intermetallic Sc4Ir2In5 (space group No. 10) by r2SCAN → elastic constant (C11) 142 GPa, elastic constant (C12) 46.9 GPa, elastic constant (C13) 56.5 GPa, elastic constant (C22) 115 GPa, elastic constant (C23) 60.9 GPa, elastic constant (C33) 150 GPa
C15H9BrCrO3 (space group No. 2) by r2SCAN with spin–orbit coupling → valence spin splitting 0.00 meV, valence spin splitting coefficient α 0.00 eV Å, conduction spin splitting 0.00 meV, conduction spin splitting coefficient α 0.00 eV Å
Am6ZrO12 (space group R-3) by r2SCAN → states at the Fermi level 0.55 per eV per atom
C12H10N2O5Pb (space group No. 9) by r2SCAN+rVV10 → mean Bader charge (N) -1.32 e, mean Bader charge (H) 0.20 e, mean Bader charge (Pb) 1.48 e, mean Bader charge (C) 0.46 e, mean Bader charge (O) -1.27 e
PaP2O6F2 (space group No. 164) by r2SCAN+rVV10 → field gradient Vzz (P) 5.97 ×10²¹ V/m², field gradient's asymmetry (P) 0.00, field gradient Vzz (O) 9.16 ×10²¹ V/m², field gradient's asymmetry (O) 0.16, quadrupole coupling size (O) 5.67 MHz, highest NQR line (O) 1.69 MHz
Fe2P5O15 (space group Pc) by r2SCAN+U → mean Bader basin volume (Fe) 8.9 Å³, mean Bader basin volume (P) 2.8 Å³, mean Bader basin volume (O) 15.8 Å³
lanthanum diarsenide (LaAs2) (space group No. 9) by r2SCAN → band centre from the valence band top (filled shells, As 4p) -2.32 eV
intermetallic Ta6Ru5Rh (space group No. 12) by r2SCAN → permittivity at 633 nm (ε1) 13, permittivity at 633 nm (ε2) 30